DFT results

At the HSE06 level, a neutral Ir-on-Si antisite defect (Ir(Si)) in SrIr2Si2 in I4/mmm (45-atom cell) shows an average DOS within approximately ±0.4 eV of the Fermi level of 0.285 states/eV per atom.
According to r2SCAN+SOC, a neutral Ga vacancy (3-fold site) in Sr2Au3Ga6 in P31m (33-atom cell) has an average DOS within approximately ±0.4 eV of the Fermi level of 0.376 states/eV per atom.
At the HSE06 level, Nb2TaW6 in C2/m shows an average DOS within approximately ±0.4 eV of the Fermi level of 0.388 states/eV per atom.
At the HSE06 level, Ga-site Hg (Hg(Ga)) in Ti6Ga2N in P4/mmm (1 in 8) shows an average DOS within approximately ±0.4 eV of the Fermi level of 0.648 states/eV per atom.
According to rVV10, a neutral Se vacancy (V(Se)) (site 3 of 4) in Nb2WReSe8 in Pmm2 (24-atom cell) has an average DOS within approximately ±0.4 eV of the Fermi level of 0.545 states/eV per atom, a total magnetization of the cell of 0.000 Bohr magnetons and a largest on-site spin moment of 0.000 Bohr magnetons.
According to r²SCAN, Zn-site Li (Li(Zn)) (6-fold site) in Zr3Zn3N in Fd-3m (1 in 12) has an average DOS within approximately ±0.4 eV of the Fermi level of 0.651 states/eV per atom.
At the GAM level, a neutral Pt vacancy (V(Pt)) (9-fold site) in YPt3P in Pm (30-atom cell) shows an average DOS within approximately ±0.4 eV of the Fermi level of 0.526 states/eV per atom.
According to r²SCAN, In-site Zn (Zn(In)) (next to 5 Ca, 3 In, 3 Pt and 1 Sn) in Ca2Pt2In3Sn in Cm (8.33% Zn) has an average DOS within approximately ±0.4 eV of the Fermi level of 0.357 states/eV per atom.
At the PBEsol level, Ba3Mg3CuAu2 in P-62m shows an average DOS within approximately ±0.4 eV of the Fermi level of 0.670 states/eV per atom and an enthalpy of mixing ΔH_mix from the P-62m end members BaMgAu and BaMgCu of 3.739 meV atom⁻¹.
According to r²SCAN, HfTiN in P3m1 has an average DOS within approximately ±0.4 eV of the Fermi level of 0.701 states/eV per atom.
At the r²SCAN level, I-site Cl (Cl(I)) (site 2 of 3) in La6Ge3I5 in P-1 (1 in 10) shows an average DOS within approximately ±0.4 eV of the Fermi level of 0.248 states/eV per atom.
At the LDA level, a neutral As-on-Cu antisite defect (As(Cu)) in CaCuAs in I41md (30-atom cell) shows an average DOS within approximately ±0.4 eV of the Fermi level of 0.258 states/eV per atom.
According to HSE06, Zn-site Au (Au(Zn)) in Zr5ZnSn3 in P63/mcm (1 in 4) has an average DOS within approximately ±0.4 eV of the Fermi level of 0.583 states/eV per atom.
At the WC level, Cu2SiTe4 in I-42m shows an average DOS within approximately ±0.4 eV of the Fermi level of 0.562 states/eV per atom.
According to rMS-RPBEl, CaLa3Pt2 in Pmc21 has an average DOS within approximately ±0.4 eV of the Fermi level of 0.939 states/eV per atom.
According to r2SCAN+SOC, Ta4WMo5 in P4/mmm has an average DOS within approximately ±0.4 eV of the Fermi level of 0.597 states/eV per atom.